DFT results

scalar-relativistic r2SCAN gives the nickel–rhenium neutral-atom pair in isolation (lowest electronic state found, unrestricted calculation) a net number of unpaired electrons at 0.35 Å of 1, a net number of unpaired electrons at 0.4 Å of 1, a net number of unpaired electrons at 0.45 Å of 1, a net number of unpaired electrons at 0.5 Å of 3, a net number of unpaired electrons at 0.6 Å of 3 and a net number of unpaired electrons at 0.7 Å of 3.
rev-vdW-DF2//r2SCAN+rVV10 predicts that the reaction N-H* + SiH2(NEt2)2 → N-SiH(NEt2)2* + H2 (SiH2(NEt2)2 = bis(diethylamino)silane) on a-Si3N4 with 4.3 NH2/nm² and 4.3 NH/nm² (surface cell area 2.33 nm²) (remark: r2SCAN+rVV10 missed its lab check on barriers; its edge-sharing tetrahedra may be unusually reactive; one patch of a glass that a learned potential made; the slab has a lower form) has a transition-state energy relative to the adsorbed state of 1.46 eV and an ETS − E(separated reactants) of 0.66 eV.
r2SCAN+rVV10//rev-vdW-DF2 gives the surface reaction SiH3OC(CH3)(CHC(CH3)(O))_ads → acac_ads + SiH3_ads on Mo(110) (acac: acetylacetonate) (remark: the same calculation in rev-vdW-DF2 missed its lab check; a lower, chelated state may have been missed; it probably has a faster way to split) a transition-state energy relative to the adsorbed reactant of 0.22 eV.
r2SCAN predicts that a native silicon interstitial in Ru2Si (Pnma, no. 62) (remark: not checked against measurements; a lower path may exist) has an activation volume of migration along the c axis of 0.7 Å3, a harmonic TST attempt frequency (Vineyard) for hops along c of 8.4 THz and an absolute value of the imaginary vibrational frequency at the transition state for the jump along the c axis of 1.4 THz.
HSEsol predicts that zinc on the silicon site in alpha-quartz SiO2 (P3221, no. 154) (ground-state configuration in each charge state) (remark: not checked against measurements) has an Ω_rel for q = -1 with EF at the valence-band maximum of 11.2 Å3 and a relaxation volume (charge state -1, electron reservoir at the CBM) of -5.5 Å3.
CCSD(T)//ωB97X-D3(BJ) gives the gas-phase dissociative electron attachment e⁻ + SiH3(iBu) → SiH3⁻ + iBu (remark: not checked against measurements) a 0 K thermochemical threshold energy of 2.24 eV.
r2SCAN+rVV10 + transition-state theory with a kT/h prefactor gives near-interfacial V_O in an amorphous HfO2/InGaZn4O7 bilayer, both layers amorphous (6.7 Å into the amorphous InGaZn4O7 from interface 1, total charge 0, reaction: the O vacancy + H2 → 2 H on its cations) (remark: one path at one site in one model; not checked against measurements) a log10 of the ZPE-corrected forward rate constant in s⁻¹ at 125 °C of -4.6, a log10 of the ZPE-corrected forward rate constant in s⁻¹ at 400 °C of 2.8, a base-10 logarithm of the reverse rate constant (s⁻¹) including zero-point energy at 125 °C of 5.2 and a base-10 logarithm of the reverse rate constant (s⁻¹) including zero-point energy at 400 °C of 8.6.
r2SCAN+rVV10//rev-vdW-DF2 predicts that the elementary step cyclo[CCH(O)CHCH2CHCH]* + O* -> cyclo[CCH(O)CHCHCHCH]* + OH* on the Ir(211) surface (remark: the same calculation in rev-vdW-DF2 missed its lab check) has a barrier height from the separately adsorbed reactants of 1.44 eV.
LAK gives LaB6 (Pm-3m, no. 221) (r2SCAN-optimized geometry) a vF (Fermi-surface average) of 10.7 ×10⁵ m/s.
LAK on r2SCAN geometries predicts that an O atom (bonded to 1 In, 1 Ga and 2 Zn; 3.74 Å from the defect) at interstitial H (charge -1; as a hydroxyl; nearest metals Ga at 2.5 Å, In at 2.5 Å, In at 2.6 Å, In at 2.7 Å and Zn at 2.8 Å) in amorphous indium gallium zinc oxide with an atomic ratio of In:Ga:Zn = 1:1:4 (remark: such values missed their lab check; a learned potential made the glass; it may ionize in a larger cell; metals trap two of the electrons, and in HSE06 such forms are almost never as stable as charge +1; includes a lasting rearrangement of the glass; the sign means little, as η is near 1) has a NQCC C_Q for ¹⁷O of 2.66 MHz.
PBEsol on HSE06 geometries predicts that a sulfur substitutional complexed with a silicon vacancy in Si (charge +1, spin 1/2, about Cs symmetry, nucleus: Si with 4 Si at 2.35 to 2.36 Å, 5.89 Å from the atom with the most spin) has a spin density integrated over the atom's Voronoi cell of 0.015 electrons.
HSE06 predicts that nitrogen at an interstitial site in ZnO (charge +2, spin 1/2, about Cs symmetry, nucleus: N with 2 O at 1.33 to 1.36 Å and 1 Zn at 1.97 Å, part of the defect and with the most spin) (remark: this charge is never the stable one) has a smallest-magnitude principal value of the ¹⁴N hyperfine tensor of 3.19 MHz, a ¹⁴N A-tensor eigenvalue of intermediate magnitude of 4.49 MHz, a principal ¹⁴N hyperfine coupling constant of largest magnitude of 127 MHz and a core-polarization contribution to the ¹⁴N isotropic hyperfine coupling constant of -40.7 MHz.
r2SCAN with semicore states predicts that an O atom (bonded to 1 Ga and 2 Zn at 1.79 to 1.97 Å) (the higher in coupling of 2 such) in amorphous indium gallium zinc oxide with an atomic ratio of In:Ga:Zn = 1:3:6 (quenched sample no. 2, free of defects) (remark: such values missed their lab check; a learned potential made the glass) has a NQCC C_Q for ¹⁷O of 4.69 MHz.
PBEsol + defect scattering theory gives rhenium on the aluminum site in RuAl (Pm-3m, no. 221) (remark: not checked against measurements) a dilute-limit defect resistivity per at.% of 5.25 μΩ cm per at.%.
ωB97M-V//ωB97X-D3(BJ) gives the reaction Ga(NCO)⁺(g) → Ga⁺(g) + NCO(g) (remark: not checked against measurements) a fragmentation energy at 0 K of 0.65 eV.
r2SCAN gives an In atom (bonded to 5 O at 2.09 to 2.22 Å) in amorphous indium gallium zinc oxide with an atomic ratio of In:Ga:Zn = 2:2:1 (quenched sample no. 4, free of defects) (remark: such values missed their lab check, which had only other elements; a learned potential made the glass) a nuclear quadrupole interaction constant C_Q(¹¹⁵In) of 123 MHz and a quadrupolar asymmetry of 0.43.
ωB97M-V//ωB97X-D3(BJ) gives N2 elimination from gaseous Co(CO)(NO)(N2)⁺ yielding Co(CO)(NO)⁺ (remark: not checked against measurements; spin-contaminated) a fragmentation energy at 0 K of 0.67 eV.
RPBE at r2SCAN's lattice predicts that carbon at an interstitial site in β-Ga2O3 (C2/m, no. 12) (charge +4, Cs symmetry, local vibrational mode: the 3rd highest of 4 found about its light atoms, mostly of atoms other than the defect's C) (remark: its lab check passed, but had no case like this; further local modes may be missing) has a harmonic wavenumber of 1013 cm-1.
r2SCAN gives a Zn atom (bonded to 4 O; 3.16 Å from the defect) at interstitial H (charge -1; as H on metal; nearest metals In at 1.9 Å, In at 2.2 Å, In at 2.5 Å, In at 2.6 Å and Zn at 3.2 Å) in amorphous In-Ga-Zn oxide (In:Ga:Zn = 4:1:1) (remark: such values missed their lab check; a learned potential made the glass; usually not the lowest form at this charge; includes a lasting rearrangement of the glass) a ⁶⁷Zn C_Q of 7.7 MHz and a quadrupolar asymmetry of 0.84.
r2SCAN+rVV10 predicts that a shorted capacitor of wurtzite Al0.67Sc0.33N (0001) between N-ended TiN(111) electrodes (8 cation planes thick, ordered alloy with zigzag chains of the rarer cation, rock-salt TiN strained to fit the film, abrupt single-domain model) (remark: not checked against measurements) has a minor principal strain imposed on the electrode to fit the film (positive in tension) of -5.6 % and a higher principal misfit strain in the electrode fitted to the film (+ tensile, − compressive) of -5.1 %.
ωB97M-V/C-PCM//B3LYP-D4 gives the splitting of Si(OSiH3)2F-OSiH3 (model cluster for SiO2) at its Si–O bond by the OH⁻ anion together with the N(CH3)4⁺ cation in aqueous medium (associative mechanism, 3 additional explicit waters, preformed etchant complex at 1 mol/L) (remark: this method missed its lab check; the change with temperature is unreliable) a log10(k_Eyring/s⁻¹) per bond at 80 °C with 1 mol/L pre-associated etchant of 3.9.
PBE0-D3(BJ)/SMD//B3LYP-D4 gives aqueous Si-Ge scission with OH⁻ as the etching species (Si(OH)3-GeH3 cluster for SiGe) (explicit solvation by 3 further H2O, 1 mol dm⁻³ etchant, by an associative mechanism) (remark: this method missed its lab check) a ΔG(separated reactants → reactant complex) at 25 °C of -18.5 kJ/mol, a relative Gibbs energy of TS1 (Si-O bond forming and H transfer, 25 °C, separated reactants taken as zero) of 40.8 kJ/mol, a Gibbs free energy of the first intermediate (adduct) relative to the separated reactants at 25 °C of 11.4 kJ/mol, a ΔG_TS2 relative to the free reactants (Si-Ge breaking, T = 25 °C) of 12.0 kJ/mol, a ΔG(separated reactants → Int2) at 25 °C, with the bond cleaved and a new substituent on the central atom of -38.2 kJ/mol and a Gibbs free energy change at 25 °C from the isolated reactants to the third transition state (transfer of hydrogen) of -23.4 kJ/mol.
r2SCAN+rVV10 predicts that vacancy-compensated Ca-doped wurtzite Al0.75Sc0.25N (Ca on 6.25% of cation sites, vacancies on 2.08% of N sites) (stress-free, Al33Sc12Ca3N47 SQS supercell, one configuration) has a basal-plane static dielectric constant at fixed strain of 9.72 and a static relative permittivity εr along c at constant strain of 14.23.
HSE06 predicts that an interstitial H atom near the interface of a Si4O5N2 layer on Si(001) (2.5 Å on the Si side of interface 2, coordinated by 2 Si at charge +1 and by 1 Si at charge -1) (remark: one site in one model; its depth differs with its charge; this method missed its lab check; includes rebonding) has a ΔQ between the relaxed geometries of charge states +1 and -1 of 5.8 amu^½ Å.